Calculated properties

Compound, Symmetry, System, Method, Result
ordered Si₀.₅Sn₀.₅, "R3m, rhombohedral", "under biaxial strain of -3% in the (0001) plane, other dimensions fixed", GGA-PBEsol, directional harmonic mean hole mass ⟨1/mh*⟩⁻¹ 0.138 m_e; strain energy Es 25.56 meV per atom; average of the two in-plane principal stresses (tension taken as positive) -5.397 GPa
zinc-blende Si₀.₅Ge₀.₅, -, "under biaxial strain of +1.5% in the (001) plane, other dimensions fixed", GGA-PBEsol, directional harmonic mean hole mass ⟨1/mh*⟩⁻¹ 0.123 m_e; strain energy Es 5.526 meV per atom; average of the two in-plane principal stresses (tension taken as positive) 2.663 GPa
thortveitite-type indium germanate, "C2/m, monoclinic", -, GGA-PBE, directional harmonic mean hole mass ⟨1/mh*⟩⁻¹ 1.153 m_e
Cs₄BiTaCl₁₂, "R-3m, rhombohedral", "under biaxial strain of +1% in the (0001) plane, other dimensions fixed", GGA-PBE, directional harmonic mean hole mass ⟨1/mh*⟩⁻¹ 3.545 m_e; strain energy Es 0.297 meV per atom; average of the two in-plane principal stresses (tension taken as positive) 0.123 GPa